Computed values

Compound, Space group, Functional, Volume [Å³/atom]
CoFe5O8, Pmna, r²SCAN+U, 10.7
RbBiF6, R-3, HSE06 hybrid DFT, 27.5